Calculated properties

With HSE06+D3, we obtain for CS2 (Pnma) a calculated minimum vertical band gap of 4.337 eV. Calculations on argyrodite Li6PO5Br (biaxial ε_∥ = +1%, (001) plane) with DFT-HSE06 yield a calculated minimum vertical band gap of 7.014 eV, a strain energy E_s of 0.632 meV/atom and an average in-plane normal stress (+ tensile, − compressive) of 1.174 GPa. Calculations on Pb4CdS2Se3 (R3m) with r2SCANh yield a calculated minimum vertical band gap of 1.087 eV. Calculations on BeAg2SnS4 (No. 121) with vdW-DF3-opt2 yield a calculated minimum vertical band gap of 0.220 eV. Calculations on HgZn4Te5 (No. 160) (uniaxial strain ∥ [0001]: +1%) with DFT-HSE06 yield a calculated minimum vertical band gap of 1.224 eV. With r2SCAN+rVV10, we obtain for SiCl2F3I (No. 64) a calculated minimum vertical band gap of 2.758 eV. With r2SCAN+D3(BJ), we obtain for C3H9ClSn (No. 11) a calculated minimum vertical band gap of 5.200 eV. Calculations on CaMgO2 (No. 59) with DFT-PBEsol yield a calculated minimum vertical band gap of 4.271 eV. Calculations on C6H8Al2O4 (No. 2) (uniaxial strain ∥ [001]: -1%) with DFT (LDA) yield a calculated minimum vertical band gap of 3.387 eV. With PBEsol0, we obtain for Ga5AlP2Sb4 (No. 5) a calculated minimum vertical band gap of 1.774 eV. Calculations on RbLiZnS2 (I-4m2) with AM05 yield a calculated minimum vertical band gap of 2.716 eV. With GW (G₀W₀@HSE06), we obtain for CGa4Cl6O (No. 160) (external pressure of 1 GPa) a calculated minimum vertical band gap of 4.973 eV.